Relaxed structures from a DFT study of Sb on Al's site at the Al core of the 30° Shockley partial in AlSb (F-43m)

They can include metastable forms and reference structures, such as a clean host or a free molecule. Learned potentials proposed many of the starting structures, and made any amorphous part.

The defect in the perfect supercell (Al287Sb289, charge -1, net moment 1 μB), relaxed in r2SCAN:
576
Lattice="22.7057 -21.4071 0 22.7057 21.4071 0 0 0 17.4789" pbc="T T T"
Al 22.704 -21.404 0
Sb 22.704 -18.728 0
Al 25.226 -17.838 0.001
Sb 17.658 -15.162 0
Sb 25.224 -15.163 0.001
Al 20.18 -14.271 0
Al 27.747 -14.27 0.001
Sb 12.614 -11.593 0
Sb 20.18 -11.595 0
Sb 27.746 -11.594 0.002
Al 15.136 -10.702 0
Al 22.703 -10.704 0
Sb 15.136 -8.026 -0.001
Sb 22.701 -8.028 -0.001
Sb 30.233 -8.026 0.024
Al 10.093 -7.132 0
Al 17.658 -7.134 0
Al 25.223 -7.135 -0.001
Sb 10.092 -4.457 0
Sb 17.66 -4.459 0
Sb 25.229 -4.459 0
Sb 32.824 -4.421 0.003
Al 5.045 -3.566 0
Al 12.614 -3.564 0
Al 20.184 -3.569 0
Al 27.755 -3.568 0
Sb 5.045 -0.891 0
Sb 12.615 -0.889 0
Sb 20.185 -0.894 0
Sb 27.754 -0.891 0
Sb 42.89 -0.884 -0.001
Al 7.568 0.002 0.001
Al 15.137 0.005 -0.001
Al 22.708 0.001 -0.001
Sb 7.568 2.676 0
Sb 22.707 2.676 0
Sb 30.276 2.678 -0.001
Sb 37.841 2.678 0.001
Al 10.092 3.57 0.001
Al 17.663 3.567 -0.001
Al 25.23 3.569 -0.001
Al 32.799 3.57 -0.001
Al 40.362 3.568 -0.001
Sb 10.09 6.242 -0.001
Sb 17.662 6.238 0
Sb 25.23 6.245 -0.001
Sb 32.797 6.247 0
Al 12.612 7.149 0.005
Al 20.182 7.138 0
Al 27.752 7.138 -0.001
Al 35.319 7.138 0
Sb 12.615 9.824 0
Sb 20.185 9.814 0.002
Sb 27.753 9.814 0
Al 15.157 10.69 0.029
Al 22.707 10.706 0.001
Al 30.275 10.707 -0.001
Sb 22.715 13.382 0.001
Sb 30.277 13.383 0
Al 17.746 14.323 0.02
Al 25.234 14.274 0
Sb 25.229 16.95 0
Al 32.731 -7.083 0.058
Sb 15.313 13.33 0.281
Al 21.439 -17.84 2.185
Sb 21.44 -15.164 2.186
Sb 29.013 -15.16 2.184
Al 16.396 -14.271 2.185
Al 23.962 -14.272 2.186
Sb 16.396 -11.594 2.185
Sb 23.961 -11.597 2.186
Sb 31.533 -11.59 2.183
Al 11.353 -10.701 2.184
Al 18.919 -10.703 2.185
Al 26.483 -10.704 2.186
Sb 11.354 -8.025 2.183
Sb 18.918 -8.027 2.184
Sb 26.463 -8.028 2.195
Sb 34.054 -8.023 2.185
Al 13.875 -7.133 2.184
Al 21.441 -7.137 2.184
Al 28.979 -7.134 2.2
Al 36.56 -7.083 2.246
Sb 6.308 -4.457 2.185
Sb 13.876 -4.457 2.184
Sb 21.445 -4.462 2.184
Sb 29.015 -4.457 2.186
Sb 36.564 -4.42 2.161
Al 8.83 -3.565 2.185
Al 16.399 -3.565 2.184
Al 23.968 -3.568 2.184
Al 31.543 -3.558 2.179
Al 39.1 -3.575 2.179
Sb 1.262 -0.889 2.185
Sb 8.83 -0.89 2.185
Sb 16.399 -0.89 2.184
Sb 23.969 -0.892 2.184
Sb 31.535 -0.882 2.188
Sb 39.099 -0.893 2.18
Al 3.783 0.002 2.185
Al 11.353 0.001 2.186
Al 18.924 -0.001 2.184
Al 26.493 0 2.183
Al 34.063 -0.001 2.175
Al 41.62 -0.002 2.183
Sb 3.784 2.678 2.185
Sb 11.353 2.675 2.186
Sb 18.924 2.672 2.184
Sb 26.492 2.677 2.184
Sb 34.057 2.678 2.185
Sb 41.624 2.676 2.185
Al 6.307 3.572 2.184
Al 13.876 3.569 2.185
Al 21.446 3.569 2.184
Al 29.015 3.569 2.183
Al 36.58 3.569 2.184
Sb 13.879 6.241 2.185
Sb 21.446 6.245 2.184
Sb 29.014 6.246 2.184
Sb 36.58 6.246 2.185
Al 8.832 7.141 2.182
Al 16.414 7.102 2.205
Al 23.968 7.137 2.184
Al 31.536 7.139 2.184
Sb 16.415 9.76 2.205
Sb 23.971 9.813 2.185
Sb 31.536 9.815 2.184
Al 11.354 10.704 2.183
Al 18.919 10.7 2.189
Al 26.492 10.706 2.185
Sb 18.964 13.38 2.202
Sb 26.496 13.382 2.185
Al 21.476 14.272 2.201
Al 29.016 14.274 2.185
Sb 21.444 16.95 2.182
Al 23.964 17.841 2.185
Sb 22.704 -18.731 4.37
Al 25.226 -17.838 4.37
Sb 17.657 -15.163 4.37
Sb 25.227 -15.162 4.37
Al 20.179 -14.272 4.37
Al 27.751 -14.268 4.369
Sb 12.613 -11.593 4.37
Sb 20.178 -11.596 4.37
Sb 27.749 -11.593 4.37
Al 15.135 -10.702 4.369
Al 22.701 -10.704 4.371
Al 30.274 -10.699 4.369
Sb 15.134 -8.026 4.369
Sb 22.692 -8.028 4.374
Sb 30.268 -8.023 4.37
Al 10.095 -7.132 4.369
Al 17.656 -7.134 4.368
Al 25.212 -7.134 4.377
Al 32.794 -7.13 4.37
Sb 10.093 -4.457 4.37
Sb 17.659 -4.459 4.369
Sb 25.228 -4.458 4.371
Sb 32.797 -4.453 4.368
Sb 40.364 -4.458 4.368
Al 5.046 -3.564 4.37
Al 12.615 -3.565 4.37
Al 20.184 -3.571 4.368
Al 27.753 -3.566 4.369
Al 35.323 -3.558 4.362
Sb 5.047 -0.888 4.37
Sb 12.616 -0.891 4.37
Sb 20.186 -0.898 4.366
Sb 27.751 -0.889 4.37
Sb 35.315 -0.882 4.371
Sb 42.886 -0.892 4.368
Al -0.004 0 4.369
Al 7.569 0.005 4.37
Al 15.139 0.001 4.37
Al 22.708 0 4.368
Al 30.275 0.005 4.371
Al 37.842 -0.002 4.366
Sb 7.57 2.68 4.37
Sb 15.139 2.675 4.37
Sb 22.709 2.675 4.368
Sb 30.273 2.681 4.371
Sb 37.84 2.676 4.369
Al 10.093 3.573 4.369
Al 17.668 3.551 4.377
Al 25.231 3.568 4.368
Al 32.797 3.572 4.368
Al 40.362 3.567 4.369
Sb 10.093 6.249 4.369
Sb 17.674 6.22 4.385
Sb 25.232 6.244 4.368
Sb 32.795 6.249 4.37
Al 12.618 7.141 4.368
Al 20.188 7.135 4.372
Al 27.753 7.138 4.368
Al 35.319 7.138 4.37
Sb 12.618 9.817 4.37
Sb 20.19 9.812 4.371
Sb 27.755 9.814 4.368
Al 15.146 10.7 4.363
Al 22.712 10.703 4.373
Al 30.276 10.707 4.369
Sb 15.138 13.38 4.386
Sb 22.73 13.379 4.382
Sb 30.281 13.383 4.368
Al 17.663 14.273 4.367
Al 25.245 14.275 4.376
Sb 25.231 16.951 4.369
Al 20.181 17.837 4.368
Al 21.441 -17.84 6.554
Sb 21.442 -15.164 6.554
Sb 29.013 -15.16 6.554
Al 16.395 -14.271 6.554
Al 23.965 -14.271 6.554
Sb 16.395 -11.595 6.554
Sb 23.964 -11.595 6.554
Sb 31.537 -11.59 6.554
Al 11.353 -10.701 6.554
Al 18.917 -10.703 6.554
Al 26.487 -10.701 6.554
Sb 11.354 -8.025 6.554
Sb 18.911 -8.027 6.554
Sb 26.484 -8.025 6.554
Sb 34.056 -8.022 6.554
Al 13.875 -7.134 6.554
Al 21.431 -7.135 6.554
Al 29.01 -7.133 6.554
Al 36.585 -7.134 6.554
Sb 6.31 -4.456 6.554
Sb 13.876 -4.459 6.554
Sb 21.443 -4.46 6.554
Sb 29.012 -4.456 6.554
Sb 36.576 -4.456 6.555
Al 8.832 -3.563 6.554
Al 16.399 -3.568 6.554
Al 23.966 -3.566 6.554
Al 31.539 -3.567 6.554
Al 39.101 -3.571 6.555
Sb 1.261 -0.891 6.554
Sb 8.832 -0.888 6.554
Sb 16.4 -0.894 6.554
Sb 23.967 -0.89 6.554
Sb 31.534 -0.889 6.554
Sb 39.101 -0.893 6.554
Al 3.783 0.002 6.554
Al 11.354 0.005 6.554
Al 18.928 -0.014 6.555
Al 26.49 0.002 6.555
Al 34.057 0.007 6.554
Al 41.623 -0.003 6.554
Sb 3.784 2.678 6.554
Sb 11.355 2.68 6.554
Sb 18.933 2.655 6.555
Sb 26.491 2.678 6.554
Sb 34.055 2.683 6.554
Sb 41.624 2.675 6.554
Al 6.307 3.572 6.554
Al 13.879 3.572 6.554
Al 21.449 3.565 6.554
Al 29.013 3.572 6.554
Al 36.58 3.568 6.554
Sb 13.878 6.247 6.554
Sb 21.452 6.241 6.554
Sb 29.013 6.248 6.554
Sb 36.579 6.245 6.554
Al 8.832 7.141 6.554
Al 16.404 7.136 6.554
Al 23.974 7.134 6.554
Al 31.536 7.14 6.554
Sb 16.4 9.813 6.555
Sb 23.976 9.809 6.555
Sb 31.536 9.815 6.554
Al 11.357 10.71 6.554
Al 18.924 10.704 6.555
Al 26.497 10.705 6.554
Sb 18.925 13.381 6.555
Sb 26.51 13.381 6.554
Al 21.448 14.272 6.554
Al 29.026 14.276 6.554
Sb 21.445 16.948 6.554
Al 23.967 17.84 6.554
Sb 22.704 -18.731 8.739
Al 25.226 -17.838 8.739
Sb 17.657 -15.163 8.739
Sb 25.227 -15.162 8.739
Al 20.179 -14.272 8.739
Al 27.751 -14.268 8.74
Sb 12.613 -11.593 8.74
Sb 20.178 -11.596 8.739
Sb 27.749 -11.593 8.739
Al 15.135 -10.702 8.74
Al 22.701 -10.704 8.738
Al 30.274 -10.699 8.74
Sb 15.134 -8.026 8.74
Sb 22.692 -8.028 8.735
Sb 30.268 -8.023 8.739
Al 10.095 -7.132 8.74
Al 17.656 -7.134 8.741
Al 25.212 -7.134 8.732
Al 32.794 -7.13 8.74
Sb 10.093 -4.457 8.739
Sb 17.659 -4.459 8.74
Sb 25.227 -4.458 8.738
Sb 32.798 -4.453 8.741
Sb 40.364 -4.458 8.741
Al 5.046 -3.564 8.739
Al 12.615 -3.566 8.739
Al 20.184 -3.571 8.741
Al 27.753 -3.566 8.741
Al 35.323 -3.558 8.747
Sb 5.047 -0.888 8.739
Sb 12.615 -0.891 8.739
Sb 20.186 -0.898 8.743
Sb 27.751 -0.889 8.739
Sb 35.315 -0.882 8.738
Sb 42.886 -0.892 8.741
Al -0.004 0 8.74
Al 7.569 0.004 8.739
Al 15.139 0.001 8.739
Al 22.708 0 8.741
Al 30.275 0.005 8.738
Al 37.842 -0.002 8.743
Sb 7.57 2.68 8.739
Sb 15.139 2.675 8.739
Sb 22.709 2.675 8.741
Sb 30.273 2.681 8.738
Sb 37.84 2.676 8.74
Al 10.093 3.573 8.74
Al 17.668 3.551 8.732
Al 25.231 3.568 8.741
Al 32.797 3.572 8.741
Al 40.362 3.567 8.74
Sb 10.093 6.248 8.74
Sb 17.674 6.22 8.724
Sb 25.232 6.244 8.741
Sb 32.795 6.249 8.74
Al 12.618 7.141 8.741
Al 20.188 7.135 8.737
Al 27.753 7.138 8.741
Al 35.319 7.138 8.74
Sb 12.618 9.817 8.74
Sb 20.19 9.812 8.738
Sb 27.755 9.814 8.741
Al 15.147 10.7 8.747
Al 22.712 10.703 8.737
Al 30.276 10.707 8.74
Sb 15.138 13.38 8.723
Sb 22.73 13.379 8.727
Sb 30.281 13.383 8.741
Al 17.663 14.273 8.742
Al 25.245 14.275 8.733
Sb 25.231 16.951 8.74
Al 20.181 17.837 8.741
Al 21.439 -17.84 10.924
Sb 21.44 -15.164 10.923
Sb 29.013 -15.16 10.925
Al 16.396 -14.271 10.924
Al 23.962 -14.272 10.923
Sb 16.396 -11.594 10.924
Sb 23.961 -11.597 10.923
Sb 31.533 -11.59 10.926
Al 11.353 -10.701 10.925
Al 18.919 -10.703 10.924
Al 26.483 -10.704 10.923
Sb 11.354 -8.025 10.925
Sb 18.918 -8.027 10.925
Sb 26.462 -8.028 10.914
Sb 34.054 -8.023 10.924
Al 13.875 -7.133 10.925
Al 21.441 -7.137 10.925
Al 28.979 -7.134 10.909
Al 36.56 -7.083 10.863
Sb 6.308 -4.457 10.924
Sb 13.876 -4.457 10.925
Sb 21.445 -4.462 10.925
Sb 29.015 -4.457 10.923
Sb 36.563 -4.42 10.948
Al 8.83 -3.565 10.924
Al 16.399 -3.565 10.925
Al 23.968 -3.568 10.925
Al 31.543 -3.558 10.931
Al 39.1 -3.575 10.93
Sb 1.262 -0.889 10.924
Sb 8.83 -0.89 10.924
Sb 16.399 -0.89 10.925
Sb 23.969 -0.892 10.925
Sb 31.535 -0.882 10.921
Sb 39.099 -0.893 10.929
Al 3.783 0.003 10.924
Al 11.353 0.001 10.923
Al 18.924 -0.002 10.925
Al 26.493 0 10.926
Al 34.064 -0.001 10.934
Al 41.62 -0.002 10.926
Sb 3.784 2.678 10.924
Sb 11.353 2.675 10.923
Sb 18.924 2.672 10.925
Sb 26.492 2.676 10.925
Sb 34.057 2.678 10.924
Sb 41.624 2.676 10.924
Al 6.307 3.572 10.925
Al 13.876 3.569 10.924
Al 21.446 3.569 10.925
Al 29.015 3.569 10.926
Al 36.58 3.569 10.926
Sb 13.879 6.241 10.924
Sb 21.446 6.244 10.925
Sb 29.014 6.246 10.925
Sb 36.58 6.246 10.924
Al 8.832 7.141 10.927
Al 16.414 7.102 10.904
Al 23.968 7.137 10.925
Al 31.536 7.139 10.925
Sb 16.415 9.761 10.906
Sb 23.971 9.813 10.924
Sb 31.536 9.815 10.925
Al 11.354 10.704 10.926
Al 18.919 10.7 10.92
Al 26.492 10.706 10.924
Sb 18.964 13.38 10.907
Sb 26.496 13.382 10.924
Al 21.476 14.272 10.908
Al 29.016 14.274 10.925
Sb 21.444 16.95 10.927
Al 23.964 17.841 10.925
Sb 15.314 13.331 12.827
Al 22.704 -21.404 13.109
Sb 22.704 -18.728 13.109
Al 25.226 -17.838 13.108
Sb 17.658 -15.162 13.109
Sb 25.224 -15.163 13.108
Al 20.18 -14.271 13.109
Al 27.747 -14.27 13.108
Sb 12.614 -11.593 13.109
Sb 20.18 -11.595 13.109
Sb 27.746 -11.594 13.107
Al 15.136 -10.702 13.109
Al 22.703 -10.704 13.109
Al 30.272 -10.706 13.117
Sb 15.136 -8.026 13.11
Sb 22.701 -8.028 13.11
Sb 30.233 -8.026 13.085
Al 10.093 -7.132 13.109
Al 17.658 -7.134 13.109
Al 25.223 -7.135 13.11
Al 32.731 -7.083 13.05
Sb 10.092 -4.457 13.109
Sb 17.66 -4.459 13.109
Sb 25.229 -4.459 13.109
Sb 32.824 -4.421 13.106
Sb 40.355 -4.422 13.135
Al 5.045 -3.566 13.109
Al 12.614 -3.564 13.109
Al 20.184 -3.569 13.109
Al 27.755 -3.568 13.109
Sb 5.045 -0.891 13.109
Sb 12.615 -0.889 13.109
Sb 20.185 -0.894 13.11
Sb 27.754 -0.891 13.11
Sb 35.319 -0.9 13.111
Sb 42.89 -0.884 13.11
Al 7.568 0.002 13.108
Al 15.137 0.005 13.11
Al 22.708 0.001 13.11
Al 30.28 0 13.112
Al 37.836 0 13.119
Sb 7.568 2.676 13.109
Sb 15.137 2.68 13.111
Sb 22.707 2.677 13.11
Sb 30.276 2.678 13.11
Sb 37.841 2.678 13.108
Al 10.092 3.57 13.108
Al 17.663 3.567 13.111
Al 25.23 3.569 13.11
Al 32.799 3.57 13.11
Al 40.362 3.568 13.11
Sb 10.09 6.242 13.11
Sb 17.662 6.238 13.109
Sb 25.23 6.245 13.11
Sb 32.797 6.247 13.109
Al 12.612 7.149 13.104
Al 20.182 7.138 13.109
Al 27.752 7.138 13.11
Al 35.319 7.138 13.109
Sb 12.615 9.823 13.109
Sb 20.185 9.814 13.107
Sb 27.753 9.814 13.109
Al 15.156 10.691 13.081
Al 22.706 10.706 13.108
Al 30.275 10.707 13.11
Sb 22.715 13.382 13.108
Sb 30.277 13.383 13.109
Al 17.746 14.324 13.089
Al 25.233 14.274 13.109
Sb 25.229 16.95 13.109
Al 20.173 17.848 13.111
Al 35.388 -3.583 13.229
Al 21.44 -17.838 15.294
Sb 21.442 -15.162 15.294
Sb 28.991 -15.185 15.294
Al 16.397 -14.27 15.294
Al 23.965 -14.271 15.294
Sb 16.397 -11.594 15.294
Sb 23.965 -11.595 15.294
Sb 31.51 -11.643 15.294
Al 11.353 -10.701 15.294
Al 18.919 -10.703 15.294
Al 26.488 -10.703 15.294
Al 34.026 -10.712 15.294
Sb 33.704 -8.074 15.294
Sb 11.354 -8.025 15.294
Sb 18.918 -8.027 15.294
Sb 26.485 -8.027 15.294
Al 13.875 -7.133 15.294
Al 21.441 -7.136 15.294
Al 29.01 -7.133 15.294
Sb 36.58 -4.729 15.294
Sb 6.308 -4.456 15.294
Sb 13.876 -4.457 15.294
Sb 21.445 -4.46 15.294
Sb 29.014 -4.457 15.294
Al 8.83 -3.564 15.294
Al 16.399 -3.566 15.294
Al 23.969 -3.568 15.294
Al 31.542 -3.573 15.294
Al 38.965 -3.585 15.294
Sb 1.258 -0.894 15.294
Sb 8.831 -0.888 15.294
Sb 16.399 -0.891 15.294
Sb 23.969 -0.892 15.294
Sb 31.542 -0.892 15.294
Sb 39.101 -0.902 15.294
Al 3.778 -0.006 15.294
Al 11.354 0.006 15.294
Al 18.924 -0.002 15.294
Al 26.493 0 15.294
Al 34.07 0.002 15.294
Al 41.614 -0.002 15.294
Sb 3.775 2.668 15.294
Sb 11.355 2.681 15.294
Sb 18.924 2.672 15.294
Sb 26.492 2.676 15.294
Sb 34.057 2.68 15.294
Sb 41.626 2.677 15.294
Al 6.296 3.554 15.294
Al 13.876 3.583 15.294
Al 21.445 3.57 15.294
Al 29.015 3.569 15.294
Al 36.581 3.569 15.294
Sb 21.445 6.245 15.294
Sb 29.013 6.246 15.294
Sb 36.58 6.246 15.294
Sb 13.876 6.259 15.294
Al 8.803 7.106 15.294
Al 16.406 7.147 15.294
Al 23.967 7.138 15.294
Al 31.536 7.138 15.294
Sb 16.401 9.821 15.294
Sb 23.968 9.814 15.294
Sb 31.536 9.815 15.294
Al 18.922 10.701 15.294
Al 26.49 10.706 15.294
Sb 13.867 13.027 15.293
Sb 18.933 13.381 15.294
Sb 26.496 13.382 15.294
Al 21.451 14.275 15.294
Al 29.016 14.275 15.294
Sb 21.441 16.951 15.294
Al 23.962 17.838 15.294
Al 35.388 -3.583 17.359
Al 30.272 -10.706 17.471
Sb 40.355 -4.422 17.453
Sb 35.319 -0.9 17.477
Al 30.28 0 17.476
Al 37.836 0 17.469
Sb 15.137 2.68 17.477
Al 20.173 17.848 17.477
